Calculated properties

[MS2] Sc3InAlN5 (I4mm), (110) surface, 8.9 Å film (remark: doubtful: it includes the strain energy of another functional's geometry): surface energy σ = 1.1 J m-2
[PET-OMat-S+D3(BJ) (machine-learned potential)] In2Al3P4As (R3m), (11-20) surface, 4.0 Å film: surface energy σ = 0.8 J m-2
[PBEsol] rhombohedral TlBiSeTe(11-20) surface (R3m, No. 160), 8.7 Å thin film: surface energy σ = 0.3 J m-2
[r2SCAN] D023 ZrAl3(100) surface, 6.0 Å thin film: surface energy σ = 1.8 J m-2
[PBE] monoclinic Sc2AlIn3N6(010) surface (C2/m, No. 12), 14.3 Å thin film (remark: doubtful: it includes the strain energy of another functional's geometry): surface energy σ = 1.8 J m-2
[PW91] tetragonal SnSe2(110) surface (I-42d, No. 122), 10.2 Å thin film (remark: doubtful: it includes the strain energy of another functional's geometry): surface energy σ = 0.5 J m-2
[PBE] orthorhombic Zn2SeS(100) surface (Pmn2_1, No. 31), 5.8 Å thin film (remark: doubtful: it includes the strain energy of another functional's geometry): surface energy σ = 0.4 J m-2
[PBEsol] body-centered cubic Nb(110) surface, 7.0 Å thin film (remark: doubtful: it includes the strain energy of another functional's geometry): surface energy σ = 2.5 J m-2; vs expt.: Nb (Im-3m): mean surface energy 2.1 J/m² (high temperature, printed temperature unit doubtful)
[PET-OMAD-S+D3(BJ) (machine-learned potential)] rhombohedral Al2CS(11-20) surface (R3m, No. 160), 5.2 Å thin film: surface energy σ = 1.7 J m-2
[r2SCAN] monoclinic CoCu2(100) surface (C2/m, No. 12), 18.4 Å thin film (remark: doubtful: it includes the strain energy of another functional's geometry): surface energy σ = 2.0 J m-2
[PET-MAD-S 1.6 (machine-learned potential)] wurtzite CdSe(10-10) surface (P6_3mc, No. 186), 3.7 Å thin film: surface energy σ = 0.3 J m-2
[r2SCAN] monoclinic TaW2Ge2Si4(010) surface (Cm, No. 8), 4.6 Å thin film (remark: doubtful: it includes the strain energy of another functional's geometry): surface energy σ = 2.0 J m-2
[SevenNet-l3i5+D3(BJ) (machine-learned potential)] In2Si2O7 (C2/m), (110) surface, 5.2 Å film: surface energy σ = 1.1 J m-2
[PBEsol] cubic BN(110) surface (F-43m, No. 216), 5.1 Å thin film: surface energy σ = 3.1 J m-2
[r2SCAN] beta-Si3N4 (P63/m), (0001) surface, 5.9 Å film (remark: doubtful: it includes the strain energy of another functional's geometry): surface energy σ = 2.9 J m-2; vs expt.: Si3N4 (phase not stated): mean surface energy 1.8 J/m² (powder, clean, not oxidised)
[PBE] monoclinic RuNiSi2(001) surface (P2_1, No. 4), 13.7 Å thin film (remark: doubtful: it includes the strain energy of another functional's geometry): surface energy σ = 1.8 J m-2
[PET-MAD-S 1.6 (machine-learned potential)] Cd2ZnTe3 (I-4m2), (100) surface, 4.6 Å film: surface energy σ = 0.2 J m-2
[PET-OMAD-S (machine-learned potential)] tetragonal RuIrSi2(110) surface (P4/mmm, No. 123), 14.8 Å thin film: surface energy σ = 0.9 J m-2
[PBEsol] FeSi-type CoGe(001) surface, 9.3 Å thin film (remark: doubtful: it includes the strain energy of another functional's geometry): surface energy σ = 1.6 J m-2
[PBE+U+D3(BJ)] monoclinic Mg3Zn2HgO6(100) surface (C2, No. 5), 9.8 Å thin film: surface energy σ = 1.3 J m-2
[PBEsol] tetragonal Ti2CoAl3(110) surface (P4mm, No. 99), 4.1 Å thin film: surface energy σ = 1.8 J m-2
[PBEsol] hexagonal SrAlSi(11-20) surface (P-6m2, No. 187), 8.5 Å thin film: surface energy σ = 1.0 J m-2
[LDA] tetragonal In5PAs4(100) surface (I-4m2, No. 119), 4.3 Å thin film (remark: doubtful: it includes the strain energy of another functional's geometry): surface energy σ = 0.6 J m-2
[PBE] chalcopyrite CuAlTe2(110) surface, 6.5 Å thin film: surface energy σ = 0.3 J m-2